DFT results

amorphous InGaZnO4, O atom (bonded to 1 In and 2 Ga; to 1 In and 3 Ga without the defect; 2.02 Å from the defect) at an O vacancy (charge 0; the missing O was bonded to 2 Ga and 1 Zn; nearest metals Ga at 1.3 Å, Zn at 1.9 Å, Ga at 2.5 Å, Ga at 3.1 Å and Zn at 3.4 Å) | HSE06 on r2SCAN geometries (remark: such values missed their lab check; a learned potential made the glass) | oxygen-17 quadrupolar coupling C_Q: 3.20 MHz